Simulation summary

According to r2SCAN on r2SCAN+rVV10 geometries, a C atom (bonded to 2 H, C and Zn, and to W of the surface) of intact adsorbed ZnEt2 on bare W(110) surface (coverage 0.88 per nm²) (remark: at best metastable, as a reacted form is lower) has a Bader charge on C in the ground state of -0.39 e, a QTAIM charge of C in the presence of the core hole, including the hole's charge of -1.17 e and a gain in QTAIM electron population of the adsorbate due to the core hole (exaggerates the charge transfer) of 0.63.
According to r2SCAN on r2SCAN+rVV10 geometries, intact adsorbed GaBr3 on hydroxylated α-Al2O3(0001), with 15.3 bridging OH per nm² (coverage 0.73 per nm²) has a change in vacuum level on adsorption (after minus before) of 1.13 eV.
According to DFT-PBEsol, the band of the bend of NH bonded to two Si (the higher in wavenumber of 2 such; 2 modes per cell) at the reacting site after the step N-H* + N-Hf(NH2)3* → (N)2Hf(NH2)2* + NH3 (earlier: HfCl4 binds at N-H and loses Cl as HCl, then NH3 replaces the grafted group's Cl with NH2, releasing HCl (three times)) on β-Si₃N₄(0001) covered with NH₂ (6.0 nm⁻²) and NH (6.0 nm⁻²) (1.5 nm² cell) (remark: such values missed their lab check in r2SCAN+rVV10; the product may have lower forms) has an intensity-weighted average harmonic wavenumber of 1138 cm⁻¹.
At the DFT (r2SCAN) level, N on O's site in rhombohedral BaTiO3 (R3m) shows a nearest-neighbour N–O distance, charge state +5 of 1.26 angstrom, an off-center distance of the N dopant, charge state +5 of 1.09 angstrom, a nearest-neighbour N–O distance, charge state +4 of 1.33 angstrom, an off-center distance of the N dopant, charge state +4 of 1.57 angstrom, a nearest-neighbour N–O distance, charge state +3 of 1.42 angstrom and an off-center distance of the N dopant, charge state +3 of 1.46 angstrom.
At the ωB97M-V/SMD//B3LYP-D4 level, the first intermediate in the aqueous cleavage of the Si-Si bond of SiH2(NH2)-SiH3 (a cluster model of silicon-rich nitride) by OH⁻ (3 further explicit waters, etchant at 1 mol/L, associative path; at this point: adduct) shows a Wiberg bond order between the central Si and the leaving Si of 0.92, a central Si atomic charge (IAO) of 0.87 e, a q_IAO(leaving Si) of 0.27 e and a Si–O Wiberg index for the newly created bond of 0.40.
At the DFT (r2SCAN) level, a Zn atom (neighbours O at 1.95, 1.98, 2.06, 2.10 and 2.44 Å; nearest metal Zn at 2.98 Å; 3.72 Å from the defect) at interstitial H (charge +1; as a hydroxyl; nearest metals Ga at 2.4 Å, Ga at 2.5 Å, Ga at 2.6 Å, Zn at 2.9 Å and Zn at 3.1 Å) in amorphous Ga-Zn-O with Ga:Zn = 1:1 (remark: such values missed their lab check; a learned potential made the glass; includes a lasting rearrangement of the glass) shows a ⁶⁷Zn quadrupolar coupling constant C_Q of 18.4 MHz and an EFG asymmetry parameter η of 0.60.
According to rev-vdW-DF2, an antiparallel ZnBr₂ bilayer (CdI₂ structure type) for the AbC AcB-to-AbC BaC sliding transition (sites lettered from the bottom, anions in capitals) (remark: not checked against measurements; sensitive to the choice of valence shells) has an interlayer binding energy E_b of 13.47 meV/Å^2, an energy barrier to lateral sliding of the layers of 11.23 meV per unit cell, a sliding barrier per area ΔE/A of 0.925 meV/Å^2 and a theoretical shear strength for interlayer slip of 214 MPa.
According to harmonic transition-state theory on r2SCAN+rVV10//rev-vdW-DF2, the dissociation of adsorbed CH₃CH₂OH into adsorbed CH₃CHOH and H on F-precovered Rh(111) (9.9 F atoms per nm²) (1.01 nm² cell) (remark: the same calculation in rev-vdW-DF2 missed its lab check on clean surfaces' barriers; any barrier to entering the layer is left out; the slab's lower magnetic state isn't used) has a log10 of the reactive sticking coefficient at 300 °C, neglecting site blocking by the layer of 0.0.
At the LAK ΔSCF on r2SCAN geometries level, a Hf atom (bonded to 6 O at 1.94 to 2.23 Å; 2.9 Å from the defect's centre; 3.0 Å into the monoclinic HfO2(010) from the electrode's outer plane) at H on O's site (2.0 Å into the monoclinic HfO2(010) from the electrode's outer plane) in a stack of monoclinic HfO2(010) between TiN(001) electrodes with 7.5 more O per nm² (remark: atoms' shifts narrowly missed their lab check; one small model of the interface; includes a wider rearrangement of the stack; atoms move off their sites; the oxide's binding energies are probably too high) shows an E_B^F(Hf 4f, solid) − E_B^V(Hf 4f, HfF₄ gas) of -8.75 eV.
According to r2SCAN+rVV10, the band of the antisymmetric C-H stretch of CH3 bonded to C (3 modes per cell) at the reacting site after the step AlMe2(OiPr) → AlMe(OiPr)* + Me* on bare Ru(0001) (1.0 nm² cell) (remark: not checked against measurements; the product may have lower forms) has an out-of-plane IR intensity per cell of 2.4 km/mol.
At the PBE0-D3(BJ)//ωB97X-D3(BJ) level, the RhCl₃·(CH₃)₃CNH₂ adduct preceding gas-phase protolysis to Rh((CH₃)₃CNH)Cl₂ and HCl (singlet) (remark: not checked against measurements; a ground state's spin is unsure) shows a ΔH(298 K) relative to separated reactants of -182.4 kJ mol⁻¹.
At the DD-RSH-CAM level, interstitial Pd (Pdᵢ) in ordered Mg₀.₂₅Zn₀.₇₅Se (#215) (an ordered alloy) shows a nearest-neighbour Pd–Zn distance, charge state +2 of 2.74 angstrom, a nearest-neighbour Pd–Zn distance, charge state +1 of 2.66 angstrom and a nearest-neighbour Pd–Se distance, charge state 0 of 2.63 angstrom.
At the HSE06 on r2SCAN geometries level, Tl on Si's site at the Frank partial of interstitial type in Si (Fd-3m) (Burgers vector 1/3⟨111⟩, line along ⟨110⟩, fault plane (111), core structure: 5/7 ring, with every atom fourfold, one defect per 15.4 Å of line) (remark: the same calculation in r2SCAN missed its lab check) shows a defect–dislocation interaction energy, attraction counted as positive, Fermi energy 0.19 eV above the valence band edge of 2.00 eV and a defect–dislocation interaction energy, attraction counted as positive, Fermi energy 0.8 eV above the valence band edge of 1.06 eV.
According to DFT (r2SCAN), a W dopant on a Hf site neighboring interstitial H (W_Hf–Hᵢ) in monoclinic hafnium dioxide (#14) (net spin 2 μB at charge -1 and 1 μB at charge -2, in a metastable form at charge -1) (remark: such energies were too low in their lab check) has a vertical optical ionization energy, electron to the conduction band, initial charge state -2 of 1.99 eV.
According to B3LYP-D4/C-PCM, the aqueous cleavage of the Si-O bond of Si(OH)F2-OSiH3 (a cluster model of SiO2) by HF (no further explicit waters, etchant at 1 mol/L, associative path) (remark: this method missed its lab check) has a ΔG at 25 °C from the lower to the upper of the two points defining the ωB97M-V barrier of 104.4 kJ mol⁻¹.
At the DD-RSH-CAM level, a Rh dopant on a Mo site (Rh_Mo) in molybdenite (molybdenum(IV) sulfide) (#194) (remark: less sure for a partly filled d or f shell) shows a transition level ε(0/-) measured down from the CBM of 0.70 eV.